{"compound": "A-type Y2O3", "space_group": "P-3m1", "system": "+1% biaxial strain in the (11-20) plane", "method": "MACE-MPA-0 (machine-learned potential)", "total energy per atom referenced to zero strain [meV/atom]": 1.598, "average in-plane stress (σ_xx + σ_yy)/2 (tensile > 0) [GPa]": 1.838}